Calculated properties

With TM, we obtain for Pt<sub>3</sub>ZrSr<sub>2</sub>Sb<sub>4</sub> (P-4m2, #115) (biaxially strained by -2.4% in the (001) plane) a theoretical band gap of 0.0 eV.
Calculations on OsSb<sub>6</sub>O<sub>12</sub> (R-3, #148) with r²SCAN+D3(BJ) yield a density of 6.534 g/cm³ and a mean distance to the nearest neighbour of 1.973 Å.
Calculations on Te (P2<sub>1</sub>2<sub>1</sub>2<sub>1</sub>, #19) with vdW-DF3-opt1 (remark: doubtful: it includes the strain energy of another functional's geometry) yield an energy relative to the P41 structure of -25.60 meV/atom.
Calculations on In<sub>2</sub>BaO<sub>4</sub> (R-3m, #166) with HSE06+D3 yield an elastic constant C44 of 39.64 GPa and a Poisson's ratio (Hill average) of 0.362.
With r²SCAN, we obtain for Ga<sub>2</sub>AlAg<sub>3</sub>S<sub>6</sub> (P31c, #159) a theoretical band gap of 1.5 eV.
With PET-OMat-S (machine-learned potential), we obtain for Co2PdPtNi5 (P-1) (P-1 order with 0% unlike pairs) an energy relative to the Cm order of -0.272 meV/atom.
Calculations on PuSi<sub>2</sub> (P6/mmm, #191) with r²SCAN (remark: not the ground state; doubtful: the cell isn't fully relaxed) yield a formation energy of -0.6 eV/atom.
Calculations on GaScN<sub>2</sub> (Cm, #8) with GGA-PBEsol (remark: doubtful) yield an electron effective mass of 0.27 m_e.
With MVS, we obtain for HfTaTeSSe2 (Pm) (-1.2% biaxial strain in the (001) plane) a density of states within about 0.4 eV of the Fermi level of 0.398 states/eV per atom.
With PBEsol+DMFT, we obtain for Pt<sub>4</sub>FeMn<sub>3</sub> (P4/mmm, #123) (fixed Mn<sub>3</sub>FeCo<sub>4</sub> cell) a largest lasting moment of a d shell in the paramagnet of 3.193 μB and a largest instantaneous moment of a d shell of 3.411 μB.
With vdW-DF-C09, we obtain for Ni4AuIn (C2/m) a density of states within about 0.2 eV of the Fermi level of 1.283 states/eV per atom.
Calculations on GaCu<sub>6</sub>Pt (P-6m2, #187) with WC (remark: doubtful) yield a density of states within about 0.2 eV of the Fermi level of 0.326 states/eV per atom.